DFT (PBE) run on (112̄0)-oriented AuGaTe₂ surface in No. 160, 8.9 Å thick film finished: VBM depth below vacuum = 4.80 eV
HSE06@PBE run on (101)-oriented CdIn₂Se₄ surface in No. 121, 5.2 Å thick film finished: VBM depth below vacuum = 6.75 eV
SCAN run on ReMo₃Sb₂S₄ in No. 6 (remark: doubtful: it includes the strain energy of another functional's geometry) finished: E_mix (ref. Mo₂SbS₂ and Re₂SbS₂, both P21/m) = -11.70 meV per atom
DFT (r2SCAN) run on (101̄0)-oriented hcp Co surface, 12.8 Å thick film finished: density of electronic states g(E) within roughly 0.2 eV on either side of the Fermi level = 0.793 states/eV per atom, spin polarization ratio near the Fermi energy = -66.10 %, max. atomic spin moment m_s = 2.025 μ_B
DFT (PBE) run on InAlN₂ in No. 156, neutral In vacancy defect (site 3 of 3), simulation box of 36 atoms finished: mean outward displacement of first-shell atoms from the defect site = 0.103 angstrom, maximum change in position of a host atom = 0.230 angstrom
DFT (PBEsol) run on VNbO₅ in No. 10 (remark: doubtful) finished: length of lattice vector a = 5.381 angstrom, unit cell dimension c = 11.90 angstrom
RPBE run on alpha-WO₃ in No. 129, neutral W vacancy defect, simulation box of 32 atoms (remark: doubtful) finished: M_tot per cell = 0.462 μ_B, max. atomic spin moment m_s = 0.074 μ_B
vdW-DF-C09 run on Mg₃ZnO₄ in No. 166 finished: calculated electronic band gap = 3.37 eV
DFT (PBEsol) run on Ge5Si in Imm2, (100) surface, 8.0 Å film, hydrogen-capped finished: calculated lowest direct band-gap energy E_dir = 1.124 eV
PBE+D3 run on Be₃CS in No. 156, neutral Be vacancy defect (6-fold site), (0001) biaxial strain ε = -1.2% (indexed on the ordered crystal's axes), 35 atoms per cell, elemental reference states (remark: doubtful: it includes the strain energy of another functional's geometry) finished: defect formation enthalpy ΔH_f = 1.74 eV
DFT (PBE) run on TiW in Cmmm, (010) surface, 9.1 Å film finished: density of electronic states g(E) within roughly 0.2 eV on either side of the Fermi level = 1.487 states/eV per atom
DFT-LDA run on W₂MoS₃Se₃ in No. 8 finished: harmonic mean of the directional hole effective masses = 0.750 m_0